Simulation summary

According to a fit to the RPA's screening (on r2SCAN's bands), Ba1 Mg1 O6 Te2 (space group R-3, rhombohedral) has a reciprocal screening length of 1.33 Å⁻¹. At the a fit to the RPA's screening (on r2SCAN's bands) level, Ag2BeSiTe4 (space group I-4) shows a reciprocal screening length of 1.19 Å⁻¹.